Computed values

Task: estimate the PBEsol result for the (001) surface of YWN2 (Pnma) (15.6 Å film).
Answer: workfunction 4.4 eV

Task: estimate the SG4 result for MgRu2Al3 (P4/mmm) (remark: doubtful: it includes the strain energy of another functional's geometry).
Answer: formation energy per atom -0.5 eV per atom

Q: What does r2SCAN-L give for Pb_Nb (14-fold site) in Ta4Nb3V (P4/mmm) (sublattice concentration 1/12) (remark: doubtful: it includes the strain energy of another functional's geometry)?
A: The substitution energy is 0.8 eV.

Task: estimate the HSE06 result for Cs2TaSBr5 (I4mm).
Answer: calculated largest spacing between adjacent energy levels near the Fermi level 2.889 eV and calculated energy gap between occupied and unoccupied states 2.889 eV

Task: estimate the HISS result for CoCu2Al4(110) surface (C2/m) (t_film = 7.9 Å) (remark: doubtful: it includes the strain energy of another functional's geometry).
Answer: specific surface energy 1.2 J m-2

Task: estimate the optB88-vdW result for YPd2Zn4(100) surface (P42/mnm) (t_film = 3.7 Å).
Answer: workfunction 4.0 eV

Task: estimate the HSE06 result for a neutral Sb-on-Sc antisite in ScZn2SbO6 (R3) (40-atom cell).
Answer: calculated largest spacing between adjacent energy levels near the Fermi level 2.723 eV and calculated energy gap between occupied and unoccupied states 2.723 eV

Task: estimate the SevenNet-0 (machine-learned potential) result for BaSrBiF2 (I4mm).
Answer: bulk modulus K 34 GPa

Q: What does HSE06 give for PbBrI(110) surface (Pnma) (t_film = 10.0 Å) (remark: doubtful: it includes the strain energy of another functional's geometry)?
A: The specific surface energy is 0.1 J m-2.

Task: estimate the HISS result for Ag substituting for Fe in FeSi (Pm-3m) (3.7% Ag) (remark: doubtful).
Answer: near-Fermi-level density of states (DOS, window half-width ≈ 0.4 eV) 0.096 states/eV per atom

Task: estimate the rVV10 result for Fe_In in InSiTe3 (P-31m) (sublattice concentration 1/6).
Answer: net spin magnetization integrated over the cell 1 μB and largest on-site spin moment 1.087 μB

Q: What does PBEsol give for MoPd6Al (P4/mmm)?
A: The cell parameter a is 3.855 Å and the c lattice constant is 7.765 Å.